Calculated properties

formula	symmetry	functional	result
Tl2In3Br3I2	C2/m, #12	r2SCAN	mean bond length at the Tl site for 6-fold coordination 3.410 Å; mean bond length at the In site for 6-fold coordination 3.429 Å
Ag3TlBi2O6	C2/m, #12	r2SCAN	mean bond length at the Tl site for 6-fold coordination 2.291 Å; mean bond length at the Bi site for 6-fold coordination 2.380 Å